Computed values

According to r²SCAN+rVV10, cubic ZnTe(110) on cubic InP(110) has an ideal work of separation (W_sep) of 1.29 J/m2, a shortest interatomic distance across the interface of 2.32 angstrom and an interface dipole of 0.0196 eV.

According to r²SCAN+rVV10, tetragonal WB(001) on hexagonal LaZn5(10-10) has an ideal work of separation (W_sep) of 2.82 J/m2, a shortest interatomic distance across the interface of 2.31 angstrom and a contact potential difference Φ(WB) − Φ(LaZn5) of 1.56 eV.

At the r2SCAN level, hexagonal ErScIn in P63/mmc shows a mass per unit volume of 7.23 g/cm^3, an energy above the convex hull of competing phases of 1 meV/atom and a DOS at the Fermi level of 0.93 per eV per atom.

According to HSE06 + spin-orbit coupling, the Ge/Zn0.5Mg0.5S0.1875Se0.8125 heterojunction, (110) orientation, at the in-plane lattice constant of GaAs (remark: this method failed a lab check: barrier for electrons) has a conduction band offset (Zn0.5Mg0.5S0.1875Se0.8125 relative to Ge) of 0.284 eV.

According to r²SCAN+rVV10 with HSE06 band edges, face-centered cubic Au(100) deposited on orthorhombic KAs(001) (remark: this method failed a lab check: a barrier's change between two metals on one substrate) has an n-type barrier height of 0.403 eV and a p-type barrier height of 0.943 eV.

According to r²SCAN+rVV10, P63/mmc Sm(0001) on Fd-3m LaMg2(111) has an ideal work of separation (W_sep) of 2.07 J/m2, a shortest interatomic distance across the interface of 3.35 angstrom and a contact potential difference Φ(Sm) − Φ(LaMg2) of -0.450 eV.

According to r²SCAN+rVV10, a W(100) contact to 1L GaSe (remark: the sheet didn't stay whole) has an ideal work of separation (unrelaxed) of 4.40 J/m2, an interfacial separation d_int of 1.84 angstrom, a work function Φ of the contact of 4.21 eV and a change in E_vac after adding the 2D layer of 0.747 eV.

At the r²SCAN+rVV10 level, tetragonal AlInP2(112) [zincblende (110)] on B1 LiF(100), fit 2 shows an ideal work of separation (W_sep) of 0.399 J/m2, a shortest interatomic distance across the interface of 1.81 angstrom and an interface dipole of 1.91 eV.

At the HSE06 + spin-orbit coupling level, the Ge0.34375Si0.65625/Ge0.6875Si0.3125 heterojunction, (001) orientation, at the in-plane lattice constant of Si shows a conduction band offset (Ge0.6875Si0.3125 relative to Ge0.34375Si0.65625) of 0.131 eV, a valence band offset (Ge0.34375Si0.65625 relative to Ge0.6875Si0.3125) of -0.356 eV, a computed Eg(Si0.65625Ge0.34375) of 0.875 eV and a computed Eg(Si0.3125Ge0.6875) of 0.651 eV.

According to r²SCAN+rVV10, I4/mmm Ba2ZrS4(001) on I41/amd ThSiO4(110) has an ideal work of separation (W_sep) of 0.602 J/m2, a shortest interatomic distance across the interface of 2.58 angstrom and an interface dipole of -0.903 eV.

According to r²SCAN+rVV10 with HSE06 band edges, F-43m NbRuSb(110) on P21/c As2Se3(010) has a valence band offset (NbRuSb relative to As2Se3) of 0.634 eV and a conduction band offset (NbRuSb relative to As2Se3) of -0.337 eV.

At the r2SCAN level, Ti3O4 in I4/mmm shows a work of adhesion Wad on Cu(001) (r2SCAN) of 0.98 J/m2.

According to r²SCAN+rVV10, cubic SrF2(111) on rhombohedral Bi2Se3(0001) has an ideal work of separation (W_sep) of 0.284 J/m2, a shortest interatomic distance across the interface of 3.41 angstrom and an interface dipole of 0.290 eV.

At the r²SCAN+rVV10 with HSE06 band edges level, Cu(001) on ZnO(10−10) (wurtzite structure) shows an n-type barrier height of 0.257 eV. In the lab, Cu on ZnO shows a Schottky barrier for electrons of 0.45 eV (300 K).

According to r²SCAN+rVV10 with HSE06 band edges, a Rh(111) contact to 1L GaSe (remark: this method failed a lab check: a barrier's change between two contacts, against spectra) has an n-type barrier height of 1.10 eV and a p-type barrier height of 1.89 eV.

According to r²SCAN+rVV10, hexagonal YB2(10-10) on cubic CeO2(111) has a shortest interatomic distance across the interface of 1.40 angstrom and an interface dipole of 0.412 eV.

According to r²SCAN+rVV10, body-centered cubic Nb(110) on m-LaVO4(001), fit 3 has a shortest interatomic distance across the interface of 2.10 angstrom and an interface dipole of 0.318 eV.

At the r²SCAN+rVV10 with HSE06 band edges level, tetragonal AgLaOS(001) grown on hexagonal MoSe2(0001), fit 2 shows a valence band offset (AgLaOS relative to MoSe2) of 0.515 eV and a conduction band offset (AgLaOS relative to MoSe2) of 1.51 eV.

According to HSE06 + spin-orbit coupling, the Si/Ge0.65625Si0.34375 heterojunction, (001) orientation, at the in-plane lattice constant of Si0.75Ge0.25 has a conduction band offset (Ge0.65625Si0.34375 relative to Si) of 0.392 eV, a valence band offset (Si relative to Ge0.65625Si0.34375) of -0.563 eV, a computed Eg(Si) of 0.961 eV and a computed Eg(Si0.34375Ge0.65625) of 0.789 eV.

At the r²SCAN+rVV10 level, cubic K2SiF6(111) on cubic Si(111), fit 3 shows a shortest interatomic distance across the interface of 3.17 angstrom.

According to r²SCAN+rVV10, triclinic Mg2V2O7(001) on cubic GaSb(110) has an ideal work of separation (W_sep) of 0.323 J/m2, a shortest interatomic distance across the interface of 1.95 angstrom and an interface dipole of -0.158 eV.

At the r²SCAN+rVV10 level, cubic RuS2(100) on tetragonal Bi2OS2(001) shows an ideal work of separation (W_sep) of 1.31 J/m2, a shortest interatomic distance across the interface of 2.42 angstrom and an interface dipole of 0.479 eV.

According to r²SCAN+rVV10, monoclinic Nb2O5(100) on wurtzite-derived Mg2PN3(100) has an ideal work of separation (W_sep) of 2.33 J/m2, a shortest interatomic distance across the interface of 2.00 angstrom and an interface dipole of 2.51 eV.

According to r²SCAN+rVV10, face-centered cubic Al(111) on scheelite-type CaWO4(101) has a shortest interatomic distance across the interface of 1.91 angstrom and an interface dipole of 1.73 eV.